DFT results

DFT-r2SCAN gives O-site F in amorphous In-Zn mixed oxide ([In]:[Zn] = 1:2) (in place of an O atom that was bonded to four In atoms at 2.11, 2.13, 2.26 and 2.32 Å) (remark: a learned potential made the glass; not checked against measurements; one site in one model; may include the glass's own relaxation; includes a lasting rearrangement of the glass) a Fermi level, counted upwards from the conduction band minimum, at which the ion takes two electrons and parts into a neutral O vacancy and a distant ion (charge +1) of 0.69 eV.
LAK on r2SCAN geometries predicts that a Zn atom (bonded to 4 O at 1.92 to 2.10 Å) in amorphous In-Zn oxide (In:Zn = 2:1) (defect-free, quenched sample 5) (remark: such values missed their lab check; a learned potential made the glass) has a ⁶⁷Zn C_Q of 22.8 MHz.